DFT results

crystal & system & functional & remark & result \\
\hline
solid C18H45B3N6 (SMILES CC(C)N(B1NB(N(C(C)C)C(C)C)NB(N(C(C)C)C(C)C)N1)C(C)C) & molecular crystal, s.g. Cc, 2 formula units per primitive cell & PBE0-D4//rev-vdW-DF2 & the same calculation in rev-vdW-DF2 missed its lab check on differences between like compounds; melting and decomposition are ignored & log10 vapour pressure (Pa) at 25 °C -1.3; log10 vapour pressure (Pa) at 125 °C 3.6; log10 vapour pressure (Pa) at 175 °C 5.2; log10 vapour pressure (Pa) at 225 °C 6.4; sublimation temperature at 1 Torr vapor pressure 362 K \\
solid La(thd)3(bipy) & hypothetical molecular crystal, P-1, primitive cell containing 2 f.u., structure prototype: the Dy analog & r²SCAN+rVV10//rev-vdW-DF2 & the same calculation in rev-vdW-DF2 missed its lab check on differences between like compounds; melting and decomposition are ignored; a very soft mode may overstate the entropy and pressure & log10 vapour pressure (Pa) at 25 °C -14.6; log10 vapour pressure (Pa) at 175 °C -1.8; log10 vapour pressure (Pa) at 225 °C 0.8; log10 vapour pressure (Pa) at 275 °C 2.9; sublimation temperature at 1 Torr vapor pressure 529 K \\
solid Pt(cod)(Me)Br & molecular solid, space group P212121, 4 formula units in the primitive cell & PBE0-D4//rev-vdW-DF2 & the same calculation in rev-vdW-DF2 missed its lab check on differences between like compounds; melting and decomposition are ignored; this method overstates metal-organics' vapor pressures, on average over tenfold & log10 vapour pressure (Pa) at 25 °C -2.9; log10 vapour pressure (Pa) at 125 °C 1.6; log10 vapour pressure (Pa) at 175 °C 3.1; log10 vapour pressure (Pa) at 225 °C 4.3; sublimation temperature at 1 Torr vapor pressure 414 K \\
crystalline Cu(hfac)2 & crystalline molecular solid, P-1 symmetry, primitive-cell Z = 1 & PBE0-D4//rev-vdW-DF2 & the same calculation in rev-vdW-DF2 missed its lab check on differences between like compounds; melting and decomposition are ignored; this method overstates metal-organics' vapor pressures, on average over tenfold; a very soft mode may overstate the entropy and pressure & log10 vapour pressure (Pa) at 0 °C 0.1; log10 vapour pressure (Pa) at 25 °C 1.7 \\
solid C15H39N4SbSi3 (SMILES C[Si](C)(C)[N]1CCN2CC[N]([Si](C)(C)C)[Sb]1[N]([Si](C)(C)C)CC2) & molecular solid, R-3, 2 f.u. per primitive cell & rev-vdW-DF2 & this method missed its lab check on differences between like compounds; melting and decomposition are ignored; this functional's sublimation energies depend on the pseudopotentials & log10 vapour pressure (Pa) at 25 °C -4.9; log10 vapour pressure (Pa) at 100 °C -0.3; log10 vapour pressure (Pa) at 150 °C 1.9; log10 vapour pressure (Pa) at 200 °C 3.6; sublimation temperature at 1 Torr vapor pressure 429 K \\
solid Cr(C5H5)(CO)3H & molecular crystal, space group P21/c, 4 formula units per primitive cell & r²SCAN-D4//rev-vdW-DF2 & the same calculation in rev-vdW-DF2 missed its lab check on differences between like compounds; melting and decomposition are ignored; this method overstates metal-organics' vapor pressures, on average over tenfold & log10 vapour pressure (Pa) at 0 °C 0.5; log10 vapour pressure (Pa) at 25 °C 1.7; log10 vapour pressure (Pa) at 50 °C 2.8; log10 vapour pressure (Pa) at 100 °C 4.4; sublimation temperature at 1 Torr vapor pressure 307 K \\
solid Pd(C12H28NP2Te2)2 (C12H28NP2Te2 has SMILES CC(C)P(=[Te])(N=P([Te-])(C(C)C)C(C)C)C(C)C) & crystalline molecular solid, P-1 symmetry, primitive-cell Z = 1 & r²SCAN+rVV10//rev-vdW-DF2 & the same calculation in rev-vdW-DF2 missed its lab check on differences between like compounds; melting and decomposition are ignored; a very soft mode may overstate the entropy and pressure & log10 vapour pressure (Pa) at 25 °C -19.0; log10 vapour pressure (Pa) at 350 °C 1.3; log10 vapour pressure (Pa) at 400 °C 2.6; log10 vapour pressure (Pa) at 450 °C 3.8; sublimation temperature at 1 Torr vapor pressure 653 K \\
solid Hf(C6H10NO)2(NEt2)2 (C6H10NO has SMILES CN=C(C)C=C(C)[O-]) & hypothetical molecular crystal, C2/c, primitive cell containing 2 f.u., structure prototype: the Zr analog & rev-vdW-DF2 & this method missed its lab check on differences between like compounds; melting and decomposition are ignored; this method overstates metal-organics' vapor pressures, on average over tenfold; this functional's sublimation energies depend on the pseudopotentials & log10 vapour pressure (Pa) at 25 °C -4.6; log10 vapour pressure (Pa) at 100 °C 0.0; log10 vapour pressure (Pa) at 150 °C 2.2; log10 vapour pressure (Pa) at 200 °C 3.9; sublimation temperature at 1 Torr vapor pressure 421 K \\
solid Cr(C2HF2N)(CO)5 (C2HF2N has SMILES [C-]#[N+]C(F)F) & molecular solid, P-1, 2 f.u. per primitive cell & r²SCAN+rVV10//rev-vdW-DF2 & the same calculation in rev-vdW-DF2 missed its lab check on differences between like compounds; melting and decomposition are ignored; a very soft mode may overstate the entropy and pressure & log10 vapour pressure (Pa) at -75 °C -7.1; log10 vapour pressure (Pa) at -25 °C -1.8; log10 vapour pressure (Pa) at 25 °C 1.7; sublimation temperature at 1 Torr vapor pressure 305 K \\
solid C4H14B2Cl6N2Si2 (SMILES C[Si](C)(Cl)[NH+]1[B-](Cl)(Cl)[NH+]([Si](C)(C)Cl)[B-]1(Cl)Cl) & crystal type: molecular, space group: Pbca, formula units per cell: 4 & PBE0-D4//rev-vdW-DF2 & the same calculation in rev-vdW-DF2 missed its lab check on differences between like compounds; melting and decomposition are ignored & log10 vapour pressure (Pa) at 25 °C -1.8; log10 vapour pressure (Pa) at 100 °C 1.9; log10 vapour pressure (Pa) at 150 °C 3.7; log10 vapour pressure (Pa) at 200 °C 5.0; sublimation temperature at 1 Torr vapor pressure 379 K \\
solid C6H20N4Si (SMILES CN(C)N[Si](C)(C)NN(C)C) & molecular solid, P-1, 2 f.u. per primitive cell & rev-vdW-DF2 & this method missed its lab check on differences between like compounds; melting and decomposition are ignored; this functional's sublimation energies depend on the pseudopotentials & log10 vapour pressure (Pa) at -25 °C -0.7 \\
crystalline Sc(acac)3 & molecular crystal, space group Pbca, 8 formula units per primitive cell, hypothetical packing copied from the V analogue & PBE0-D4//rev-vdW-DF2 & the same calculation in rev-vdW-DF2 missed its lab check on differences between like compounds; melting and decomposition are ignored; this method overstates metal-organics' vapor pressures, on average over tenfold & log10 vapour pressure (Pa) at 25 °C -2.3; log10 vapour pressure (Pa) at 75 °C 0.9; log10 vapour pressure (Pa) at 125 °C 3.2; log10 vapour pressure (Pa) at 175 °C 5.0 \\
HgI$_{2}$ crystal & layered, space group I41/amd, Z = 8 per primitive cell & PBE0-D4//rev-vdW-DF2 & the same calculation in rev-vdW-DF2 missed its lab check on differences between like compounds; melting and decomposition are ignored & log10 vapour pressure (Pa) at 25 °C -3.6; log10 vapour pressure (Pa) at 75 °C -1.2; log10 vapour pressure (Pa) at 125 °C 0.5; log10 vapour pressure (Pa) at 175 °C 1.9; sublimation temperature at 1 Torr vapor pressure 458 K \\
solid Ga2(C5H9O2)2(C4H9)4 (C5H9O2 has SMILES [O-]CC1CCCO1, C4H9 has SMILES [CH2-]C(C)C) & molecular crystal (hypothetical), prototype: Al analogue, space group: P-1, f.u. per primitive cell: 1 & PBE0-D4//rev-vdW-DF2 & the same calculation in rev-vdW-DF2 missed its lab check on differences between like compounds; melting and decomposition are ignored; this method overstates metal-organics' vapor pressures, on average over tenfold & log10 vapour pressure (Pa) at 25 °C -3.9; log10 vapour pressure (Pa) at 150 °C 3.4; log10 vapour pressure (Pa) at 200 °C 5.2; log10 vapour pressure (Pa) at 250 °C 6.6; sublimation temperature at 1 Torr vapor pressure 395 K \\
solid Y2(OtBu)2(C5H5)4 & hypothetical molecular crystal, P21/c, primitive cell containing 2 f.u., structure prototype: the Er analog & PBE0-D4//rev-vdW-DF2 & the same calculation in rev-vdW-DF2 missed its lab check on differences between like compounds; melting and decomposition are ignored; this method overstates metal-organics' vapor pressures, on average over tenfold; a very soft mode may overstate the entropy and pressure & log10 vapour pressure (Pa) at 25 °C -7.1; log10 vapour pressure (Pa) at 200 °C 2.0; log10 vapour pressure (Pa) at 250 °C 3.6; log10 vapour pressure (Pa) at 300 °C 4.8; sublimation temperature at 1 Torr vapor pressure 476 K \\
solid Mn(C5H4I)(CO)3 (C5H4I has SMILES Ic1cc[cH-]c1) & molecular crystal, space group P212121, 4 formula units per primitive cell & rev-vdW-DF2 & this method missed its lab check on differences between like compounds; melting and decomposition are ignored; this method overstates metal-organics' vapor pressures, on average over tenfold; a very soft mode may overstate the entropy and pressure; this functional's sublimation energies depend on the pseudopotentials & log10 vapour pressure (Pa) at 0 °C -0.8; log10 vapour pressure (Pa) at 25 °C 0.6; log10 vapour pressure (Pa) at 50 °C 1.8; log10 vapour pressure (Pa) at 100 °C 3.7; sublimation temperature at 1 Torr vapor pressure 330 K \\
solid Rh(C6H8)(C5H4Me) (C6H8 has SMILES C1=CCCC=C1) & hypothetical molecular crystal, P21/c, primitive cell containing 4 f.u., structure prototype: the Ir analog & PBE0-D4//rev-vdW-DF2 & the same calculation in rev-vdW-DF2 missed its lab check on differences between like compounds; melting and decomposition are ignored; this method overstates metal-organics' vapor pressures, on average over tenfold & log10 vapour pressure (Pa) at 25 °C 1.4; log10 vapour pressure (Pa) at 75 °C 3.6; log10 vapour pressure (Pa) at 125 °C 5.2; sublimation temperature at 1 Torr vapor pressure 312 K \\
solid In2(C2H6NO)2(Et)4 (C2H6NO has SMILES NCC[O-]) & hypothetical molecular crystal, P21/c, primitive cell containing 2 f.u., structure prototype: the Al analog & r²SCAN+rVV10//rev-vdW-DF2 & the same calculation in rev-vdW-DF2 missed its lab check on differences between like compounds; melting and decomposition are ignored & log10 vapour pressure (Pa) at 25 °C -4.9; log10 vapour pressure (Pa) at 75 °C -1.6; log10 vapour pressure (Pa) at 125 °C 0.8; log10 vapour pressure (Pa) at 175 °C 2.7; sublimation temperature at 1 Torr vapor pressure 432 K \\
solid Ni(C8H16N3S2)2 (C8H16N3S2 has SMILES CCN(CC)C([S-])=NC(=S)N(C)C) & molecular solid, P21/c, 2 f.u. per primitive cell & r²SCAN+rVV10//rev-vdW-DF2 & the same calculation in rev-vdW-DF2 missed its lab check on differences between like compounds; melting and decomposition are ignored; a very soft mode may overstate the entropy and pressure & log10 vapour pressure (Pa) at 25 °C -17.7; log10 vapour pressure (Pa) at 275 °C 0.1; log10 vapour pressure (Pa) at 325 °C 1.9; log10 vapour pressure (Pa) at 375 °C 3.4; sublimation temperature at 1 Torr vapor pressure 606 K \\
solid Zn4(C5H9O2)4(Et)4 (C5H9O2 has SMILES [O-]CC1CCCO1) & molecular crystal, space group I41/a, 2 formula units per primitive cell & PBE0-D4//rev-vdW-DF2 & the same calculation in rev-vdW-DF2 missed its lab check on differences between like compounds; melting and decomposition are ignored; this method overstates metal-organics' vapor pressures, on average over tenfold & log10 vapour pressure (Pa) at 25 °C -7.1; log10 vapour pressure (Pa) at 175 °C 1.6; log10 vapour pressure (Pa) at 225 °C 3.4; log10 vapour pressure (Pa) at 275 °C 4.9; sublimation temperature at 1 Torr vapor pressure 461 K \\